With rev-vdW-DF2//r2SCAN+rVV10, we obtain for the reaction Ru(C6H6)(chd·H)* + H2 → RuH(C6H6)(chd·H)* + H* (with that H on an atom that held the fragment) on amorphous Si3N4 with 4.3 NH2 and 4.3 NH per nm², carrying the product of N-H* + Ru(C6H6)(chd) → N-Ru(C6H6)(chd·H)* (A = 1.16 nm² per cell) (remark: not checked against measurements; a lower path may exist; its edge-sharing tetrahedra may be unusually reactive; one patch of a glass that a learned potential made; the precursor's own reaction is doubtful; the slab has a lower form) an activation barrier from the adsorbed state of 0.49 eV, a TS energy relative to separated reactants of 0.35 eV and a largest step barrier relative to a minimum on the path of 0.76 eV.

With rev-vdW-DF2//r2SCAN+rVV10, we obtain for the reaction O-H* + O-Hf(NMe2)3* → (O)2Hf(NMe2)2* + HNMe2 (later ligand exchange; following O-H* + Hf(NMe2)4 → O-Hf(NMe2)3* + HNMe2; the grafted Hf is bonded to one O and one OH of the surface) on amorphous InGaZnO4 with a surface OH concentration of 6.9 per nm² (A = 1.16 nm² per surface cell) (remark: r2SCAN+rVV10 missed its lab check on barriers; a lower path may exist; may be largely strain; one patch of a glass that a learned potential made) an Ea (relative to an intermediate) of 0.24 eV.

With rev-vdW-DF2//r2SCAN+rVV10, we obtain for the etch step *GaCl2 + *N + HF(g) + HF(g) → *GaCl2-F + *N-H + HF(g) (HF splitting its H-F bond over GaCl2 and N, with a second HF as the proton's relay) on GaN(0001), with three Cl for every four top Ga atoms (surface area of 1.05 nm² per cell) (remark: not checked against measurements; a higher saddle may lie on the way; other bonds change too; the polar slab has an unscreened field; the saddle covers only a later part of the step) an activation energy from the adsorbed state of 1.85 eV, a TS energy relative to separated reactants of 1.13 eV and an overall activation barrier including product desorption (maximum energy increase from any state to a subsequent one) of 1.85 eV.

With r2SCAN+rVV10, we obtain for the ligand transfer F* + SOCl2 → Cl* + SOFCl, which hands Cl to a top Hf atom (originally bonded to 6 F) on HfF4(100) (1.52 nm² cell) (remark: this method missed its lab check on barriers; a higher saddle may lie on the way; a lower path may exist) an activation energy from the adsorbed state of 1.22 eV, a TS energy relative to separated reactants of 0.03 eV, an energy barrier of the back reaction from the adsorbed products of 0.35 eV and an overall activation barrier including product desorption (maximum energy increase from any state to a subsequent one) of 1.38 eV.